{"compound": "AlAuFeMn", "space_group": "F-43m, #216", "system": "on the lattice of MnFeNiAl", "method": "RPBE", "density of states within about 0.2 eV of the Fermi energy [states/eV per atom]": 0.405, "average Fermi velocity [10⁵ m/s]": 4.655, "spin polarisation in the vicinity of the Fermi level [%]": 32.93, "maximum site-projected spin moment [Bohr magnetons]": 2.999}
{"compound": "BaPt2", "space_group": "Fd-3m", "method": "PBE", "density of states within about 0.2 eV of the Fermi energy [states/eV per atom]": 0.555, "polycrystalline shear modulus in the Voigt-Reuss-Hill approximation [GPa]": 41.29, "E_VRH [GPa]": 109.2, "C11 [GPa]": 150.6, "C12 [GPa]": 79.00, "C44 [GPa]": 45.43}